{"compound": "rhombohedral Na2TlAsCl6", "space_group": "R3", "method": "HSE06", "calculated E_g^dir [eV]": 3.80, "calculated fundamental gap including spin–orbit effects [eV]": 3.51, "calculated E_g^dir (with SOC) [eV]": 3.54}
{"compound": "Sr2Mn2O5", "space_group": "P4/mmm", "method": "HSE06", "calculated E_g^dir [eV]": 1.95}
{"compound": "monoclinic ZrSe3", "space_group": "P21/m", "method": "HSE06", "calculated E_g^dir [eV]": 1.38, "calculated fundamental gap including spin–orbit effects [eV]": 0.98, "experimental value": "optical gap = 1.25 eV (ZrSe3 type)"}
{"compound": "orthorhombic EuHfO3", "space_group": "Imma", "method": "r2SCAN", "calculated E_g^dir [eV]": 0.33, "calculated fundamental gap including spin–orbit effects [eV]": 0.08}
{"compound": "C14H8Cl4N2OS", "space_group": "P-1", "method": "r2SCAN+rVV10", "calculated E_g^dir [eV]": 1.30}
{"compound": "wolframite InNbO4", "method": "GW (G0W0 from r2SCAN)", "calculated E_g^dir [eV]": 5.17, "QP weight at the VBM": 0.75, "Z(CBM)": 0.80, "calculated fundamental gap including spin–orbit effects [eV]": 5.06, "calculated E_g^dir (with SOC) [eV]": 5.17}
{"compound": "cubic Er2Sn2O7", "space_group": "Fd-3m", "method": "HSE06", "remark": "4f levels left out", "calculated E_g^dir [eV]": 4.52, "calculated fundamental gap including spin–orbit effects [eV]": 4.50, "calculated E_g^dir (with SOC) [eV]": 4.50}
{"compound": "monoclinic C16H11NOS", "space_group": "Cc", "method": "HSE06", "calculated E_g^dir [eV]": 3.20, "calculated fundamental gap including spin–orbit effects [eV]": 3.15}